| compound | symmetry | system | method | remark | result |
|---|---|---|---|---|---|
| NbIr3 | P63/mmc | - | PBEsol | - | N(E) within ~0.4 eV of EF 0.417 states/eV per atom |
| monoclinic Ta2Pd5Ir5 | P2/c | SL with (m, n) = (2, 2) | r2SCAN | - | N(E) within ~0.4 eV of EF 0.684 states/eV per atom |
| tetragonal Mg2Cd2CoCu3 | P4mm | SL with (m, n) = (1, 1) | PBEsol | - | N(E) within ~0.4 eV of EF 0.498 states/eV per atom; electron spin polarization in an energy window around EF -29.51 %; highest spin magnetic moment among all atomic sites 1.017 μB; magneto-crystalline anisotropy energy per atom (positive values indicate an easy axis) 0.013 meV per atom; K_MCA (> 0 for an easy axis) 0.140 MJ/m³; orbital moment m_orb of the most strongly magnetic element 0.114 μB |
| cubic KFeO3 | Pm-3m | - | r2SCAN | - | N(E) within ~0.4 eV of EF 0.362 states/eV per atom; electron spin polarization in an energy window around EF -55.85 %; highest spin magnetic moment among all atomic sites 3.060 μB |
| tetragonal HfSc2Au | P4/mmm | - | PBEsol+SOC | - | N(E) within ~0.4 eV of EF 1.091 states/eV per atom |
| Ru2SiGe | R-3m | 4 + 4 superlattice | r2SCAN | - | N(E) within ~0.4 eV of EF 0.190 states/eV per atom |
| tetragonal Mo2B | I4/mcm | - | PBEsol | - | N(E) within ~0.4 eV of EF 0.644 states/eV per atom |
| trigonal Co4PdPtNi6 | P3m1 | SL with (m, n) = (1, 1) | PBEsol | - | N(E) within ~0.4 eV of EF 1.282 states/eV per atom; electron spin polarization in an energy window around EF -66.80 %; highest spin magnetic moment among all atomic sites 1.778 μB |
| SrLaCo | Cmcm | - | PBEsol | - | N(E) within ~0.4 eV of EF 1.307 states/eV per atom |
| orthorhombic Zr2Ti2IrCu | Pmm2 | SL with (m, n) = (2, 2) | r2SCAN+SOC | - | N(E) within ~0.4 eV of EF 0.754 states/eV per atom |
| SnPbTe2 | P-6m2 | 4 + 4 superlattice | r2SCAN | - | N(E) within ~0.4 eV of EF 0.138 states/eV per atom |
| rhombohedral ordered Ga0.5Al0.5O | R-3m | - | r2SCAN | - | N(E) within ~0.4 eV of EF 0.022 states/eV per atom |
| C15 ZrMn2 | Fd-3m | - | PBEsol | - | N(E) within ~0.4 eV of EF 1.236 states/eV per atom; electron spin polarization in an energy window around EF 25.80 %; highest spin magnetic moment among all atomic sites 0.797 μB; magneto-crystalline anisotropy energy per atom (positive values indicate an easy axis) 0.000 meV per atom; K_MCA (> 0 for an easy axis) 0.000 MJ/m³; orbital moment m_orb of the most strongly magnetic element -0.008 μB |
| tetragonal Ni2B | I4/mcm | - | r2SCAN-L | - | N(E) within ~0.4 eV of EF 0.653 states/eV per atom |
| TaMoRhCu5 | Amm2 | 1 + 1 superlattice | r2SCAN+SOC | - | N(E) within ~0.4 eV of EF 0.720 states/eV per atom |
| rhombohedral Nb2Mo2C3 | R-3m | SL with (m, n) = (2, 2) | SOGGA | - | N(E) within ~0.4 eV of EF 0.464 states/eV per atom |
| MnMoCo2Ni4 | P4/mmm | 1 + 1 superlattice | WC | - | N(E) within ~0.4 eV of EF 1.009 states/eV per atom; electron spin polarization in an energy window around EF 10.66 %; highest spin magnetic moment among all atomic sites 2.975 μB; magneto-crystalline anisotropy energy per atom (positive values indicate an easy axis) 0.001 meV per atom; K_MCA (> 0 for an easy axis) 0.009 MJ/m³; orbital moment m_orb of the most strongly magnetic element 0.030 μB |
| V3Cr3Sn2 | R32 | 1 + 1 superlattice | r2SCAN-L | - | N(E) within ~0.4 eV of EF 0.748 states/eV per atom |
| orthorhombic Ti2In | Cmcm | - | LDA | - | N(E) within ~0.4 eV of EF 1.098 states/eV per atom |
| hexagonal HfZr3Ti3In | P-6m2 | SL with (m, n) = (1, 1) | N12-SX | - | N(E) within ~0.4 eV of EF 0.626 states/eV per atom |
| orthorhombic ordered Cr5Sn0.5Ge0.5 | Cmmm | SL with (m, n) = (1, 1) | TPSS | - | N(E) within ~0.4 eV of EF 0.701 states/eV per atom |
| hexagonal HfNbCS | P-6m2 | - | PBEsol | - | N(E) within ~0.4 eV of EF 0.337 states/eV per atom |
| tetragonal MnNiAl2 | P4/mmm | - | LAK | - | N(E) within ~0.4 eV of EF 0.471 states/eV per atom; electron spin polarization in an energy window around EF -10.80 %; highest spin magnetic moment among all atomic sites 3.385 μB |
| Hf2RuRh | P4/mmm | 4 + 4 superlattice | PBEsol | doubtful: the cells may differ in a second way, such as a distortion that only some of them made, so their differences needn't come from the stated change | N(E) within ~0.4 eV of EF 0.582 states/eV per atom |
| orthorhombic LuScMn2Ru2Si4 | C222 | - | r2SCAN | - | N(E) within ~0.4 eV of EF 0.342 states/eV per atom; electron spin polarization in an energy window around EF 15.63 %; highest spin magnetic moment among all atomic sites 3.045 μB |
| tetragonal ordered Al0.5Ga0.5Te | P4/mmm | SL with (m, n) = (1, 1) | MN15-L | - | N(E) within ~0.4 eV of EF 0.385 states/eV per atom |
| orthorhombic NbVC2 | Pmmn | SL with (m, n) = (2, 2) | rMS-RPBEl | - | N(E) within ~0.4 eV of EF 0.473 states/eV per atom |
| Ti2Zn3Rh3 | R-3m | 2 + 2 superlattice | r2SCAN | - | N(E) within ~0.4 eV of EF 0.582 states/eV per atom |
| orthorhombic Sc2CoNiZn2 | Pmma | SL with (m, n) = (1, 1) | WC | - | N(E) within ~0.4 eV of EF 0.855 states/eV per atom |
| HfCu3 | Pm-3m | - | PBEsol | doubtful | N(E) within ~0.4 eV of EF 0.974 states/eV per atom |
| orthorhombic ZrCu | Cmmm | - | LDA | - | N(E) within ~0.4 eV of EF 0.960 states/eV per atom |
| tetragonal Mg4CoCu3 | P4/mmm | - | r2SCAN-L | - | N(E) within ~0.4 eV of EF 0.362 states/eV per atom; electron spin polarization in an energy window around EF -7.74 %; highest spin magnetic moment among all atomic sites 1.314 μB |